Task: estimate the MACE-MPA-0 (machine-learned potential) result for AgCuNiSn (F-43m).
Answer: frequency of the lowest Γ-point optical mode (negative values denote imaginary frequencies) 114.3 cm^-1